DFT results

| Formula | System | Functional | Remark | Result |
|---|---|---|---|---|
| Si3H8(ads) → SiH3SiH2SiH2(ads) + H(ads) on Si-terminated Mo5Si3(110) | - | harmonic transition-state theory on rev-vdW-DF2 | this method missed its lab check on barriers; a bond is so stretched that an adsorbate may be little more than its pieces; it probably has a faster way to split; no saddle, as the path falls straight to the products; a reactant or product has no intact minimum; further bonds break past the saddle | log10 of the backward rate constant in s⁻¹ (300 °C, per site at unit coverages) 8.8 |
| CNH2(ads) → CNH(ads) + H(ads) on Al-terminated Al3Ta(110) | - | harmonic transition-state theory on rev-vdW-DF2 | this method missed its lab check on barriers; a lower minimum than the products' lies just after the saddle | log10 of the backward rate constant in s⁻¹ (300 °C, per site at unit coverages) 5.6 |
| the reaction Co(iPr-amd)2* → Co(CH3CH(CH2)NC(CH3)NCH(CH3)CH3)(iPr-amd)* + H* on Al/Co-terminated CoAl(110) | iPr-amd: N,N'-diisopropylacetamidinate | harmonic transition-state theory on optB88-vdW//rev-vdW-DF2 | the same calculation in rev-vdW-DF2 missed its lab check on barriers | log10 of the backward rate constant in s⁻¹ (300 °C, per site at unit coverages) -3.4; log10 of the reaction probability per collision from the gas (300 °C) 0.0 |
| loss of one O atom from adsorbed MoOI4 to the surface, forming MoI4* and O*, on Si-terminated MoSi2(112) in the tetragonal phase | - | harmonic transition-state theory on RPBE//rev-vdW-DF2 | an earlier saddle may be higher | log10 of the backward rate constant in s⁻¹ (300 °C, per site at unit coverages) 7.5; log10 of the reaction probability per collision from the gas (300 °C) 0.0 |
| reaction Ti(CH3C(CH3)O)* → Ti* + CH3C(CH3)O* on Si-terminated C49-TiSi2(021) (axes a < c < b) | - | harmonic transition-state theory on r²SCAN+rVV10//rev-vdW-DF2 | the same calculation in rev-vdW-DF2 missed its lab check on barriers; the surface itself rearranges; the saddle has no imaginary mode on a rigid slab | log10 of the backward rate constant in s⁻¹ (300 °C, per site at unit coverages) 7.7 |
| rearrangement of the cyclic adsorbate CCHCHCHCH to adsorbed CHCHCHCHC on the silicon-terminated (011) facet of PtSi in the b < a < c setting | - | harmonic transition-state theory on r²SCAN+rVV10//rev-vdW-DF2 | the same calculation in rev-vdW-DF2 missed its lab check on barriers; the surface itself rearranges | log10 of the backward rate constant in s⁻¹ (300 °C) -0.1 |
| the reaction WCl5* + AlH3Cl* → WHCl5* + AlH2Cl* on W(110) | - | harmonic transition-state theory on RPBE//rev-vdW-DF2 | a pose with a barely broken bond is lower; the barrier may be far too high, as the path may not begin at the reactant's lowest pose; only an estimate, as no saddle converged | log10 of the backward rate constant in s⁻¹ (300 °C, per site at unit coverages) 2.7 |
| reaction Mo(cyclo[C(CHCH3)CHCHCHCHCH])(PhEt)* → Mo(PhEt)* + cyclo[C(CHCH3)CHCHCHCHCH]* on Mo(321) | PhEt: ethylbenzene | harmonic transition-state theory on r²SCAN+rVV10//rev-vdW-DF2 | the same calculation in rev-vdW-DF2 missed its lab check on barriers; only an estimate, as no saddle converged | log10 of the backward rate constant in s⁻¹ (300 °C, per site at unit coverages) -10.0 |
| elementary step SiCl2I2* → SiClI2* + Cl* on the Ni-terminated (100) surface of δ-Ni2Si (axes b < a < c) | - | harmonic transition-state theory on rev-vdW-DF2 | this method missed its lab check on barriers; a bond is so stretched that an adsorbate may be little more than its pieces; the saddle is mainly another motion than the bond's breaking | log10 of the backward rate constant in s⁻¹ (300 °C, per site at unit coverages) -3.7 |
| reaction Al(N(CH3)2)2* + TiCpCl3* → Al(N(CH3)2)2Cl* + TiCpCl2* on Al-terminated γ-TiAl(110) | - | harmonic transition-state theory on r²SCAN+rVV10//rev-vdW-DF2 | the same calculation in rev-vdW-DF2 missed its lab check on barriers; the energy of spin polarization is rev-vdW-DF2's; close to its periodic image, so may depend on the cell's size; may be too high, as its change with spin is borrowed; the slab's lower magnetic state isn't used | log10 of the backward rate constant in s⁻¹ (300 °C, per site at unit coverages) 3.5 |
| the reaction CCHCHCCHC* → CCHCHC* + CHC* on Rh(111) precovered with 4.0 N per nm² | 1.01 nm² cell | harmonic transition-state theory on RPBE//rev-vdW-DF2 | - | log10 of the backward rate constant in s⁻¹ (300 °C, per site at unit coverages) 2.3 |
| CH2CHC(O)CHCHCHC* → CH2CHC(O)CHCCHC* + H* on Ni(111) | - | harmonic transition-state theory on rev-vdW-DF2 | this method missed its lab check on barriers | log10 of the backward rate constant in s⁻¹ (300 °C, per site at unit coverages) 7.9 |
| Ta(CH3)2Cl(ads) → Ta(CH3)2(ads) + Cl(ads) on Si-terminated TaSi2(10-12) | - | harmonic transition-state theory on RPBE//rev-vdW-DF2 | - | log10 of the backward rate constant in s⁻¹ (300 °C, per site at unit coverages) 9.2 |
| I transfer from adsorbed SiF3I to the Ni/Si-terminated NiSi(010) surface (unit cell with b < a < c) to give SiF3* and I* | - | harmonic transition-state theory on RPBE//rev-vdW-DF2 | - | log10 of the backward rate constant in s⁻¹ (300 °C, per site at unit coverages) -0.4; log10 of the reaction probability per collision from the gas (300 °C) -9.9 |
| SiI2N(CH3)2* → N(CH3)2* + SiI2* on Si-terminated NbSi2(10-12) | - | harmonic transition-state theory on r²SCAN+rVV10//rev-vdW-DF2 | the same calculation in rev-vdW-DF2 missed its lab check on barriers; the surface itself rearranges | log10 of the backward rate constant in s⁻¹ (300 °C, per site at unit coverages) 4.7 |
| the reaction Rh(acac)3* → Rh(CH3C(O)CC(CH3)O)(acac)2* + H* on Al/Rh-terminated RhAl(110) | acac: acetylacetonate | harmonic transition-state theory on optB88-vdW//rev-vdW-DF2 | the same calculation in rev-vdW-DF2 missed its lab check on barriers; the surface itself rearranges; close to its periodic image, so may depend on the cell's size | log10 of the backward rate constant in s⁻¹ (300 °C, per site at unit coverages) -14.6 |
| SiHCl3* → SiCl3* + H* on Ru(0001) | - | harmonic transition-state theory on RPBE//rev-vdW-DF2 | it probably has a faster way to split; the saddle is mainly another motion than the bond's breaking | log10 of the backward rate constant in s⁻¹ (300 °C, per site at unit coverages) -5.3; log10 of the reaction probability per collision from the gas (300 °C) -10.2 |
| surface reaction BH_ad → B_ad + H_ad on Ir(211) in the presence of 14.6 preadsorbed F per nm² | 1.09 nm² surface supercell | harmonic transition-state theory on optB88-vdW//rev-vdW-DF2 | the same calculation in rev-vdW-DF2 missed its lab check on clean surfaces' barriers; the layer rearranges into a higher form than its reference, and a lower one may exist; an adsorbed state may be short-lived; the layer has a lower arrangement that the search missed; the layer rearranges into a lower form than its reference; the products may have a lower form, or attract | log10 of the backward rate constant in s⁻¹ (300 °C, per site at unit coverages) 13.1 |
| reaction AlCpI2* → AlI2* + (Cp)* on Al-terminated θ-CuAl2(001) | - | harmonic transition-state theory on optB88-vdW//rev-vdW-DF2 | the same calculation in rev-vdW-DF2 missed its lab check on barriers | log10 of the backward rate constant in s⁻¹ (300 °C, per site at unit coverages) 7.0; log10 of the reaction probability per collision from the gas (300 °C) 0.0 |
| reaction SiH2I2* → SiHI2* + H* on Si-terminated CoSi2(111) precovered with 4.0 (Cp) per nm² | 1.49 nm² surface supercell | harmonic transition-state theory on r²SCAN+rVV10//rev-vdW-DF2 | the same calculation in rev-vdW-DF2 missed its lab check on clean surfaces' barriers; the layer rearranges into a higher form than its reference, and a lower one may exist | log10 of the backward rate constant in s⁻¹ (300 °C, per site at unit coverages) 8.2 |
| decomposition of adsorbed Ti(NH2)I4 to adsorbed TiI4 and adsorbed NH2 on N/Ti-terminated TiN(100) | - | harmonic transition-state theory on r²SCAN+rVV10//rev-vdW-DF2 | the same calculation in rev-vdW-DF2 missed its lab check on barriers; an adsorbed state has a lower form, perhaps behind a barrier; a lower minimum than the products' lies just after the saddle | log10 of the backward rate constant in s⁻¹ (300 °C, per site at unit coverages) 13.1 |
| the reaction NH3* + Cl* → NH2* + HCl* on Mo/N-terminated β-Mo2N(001) | - | harmonic transition-state theory on RPBE//rev-vdW-DF2 | - | log10 of the backward rate constant in s⁻¹ (300 °C, per site at unit coverages) 11.4 |
| loss of one F atom from adsorbed SiFI2 to the surface, forming SiI2* and F*, on Si-terminated WSi2(112) in the tetragonal phase | - | harmonic transition-state theory on optB88-vdW//rev-vdW-DF2 | the same calculation in rev-vdW-DF2 missed its lab check on barriers; a pose with a barely broken bond is lower | log10 of the backward rate constant in s⁻¹ (300 °C, per site at unit coverages) 2.0 |
| reaction NH* + O* → OH* + N* on Si-terminated MnP-type RhSi(011) (axes b < a < c) | - | harmonic transition-state theory on RPBE//rev-vdW-DF2 | - | log10 of the backward rate constant in s⁻¹ (300 °C, per site at unit coverages) 7.3 |